Computed values

Compound; Space group; Case; Functional; Cell volume per atom [Å³ per atom]
GaAl3O4; #5; +1% biaxial strain in the (001) plane; PET-OMat-S (machine-learned potential); 13.5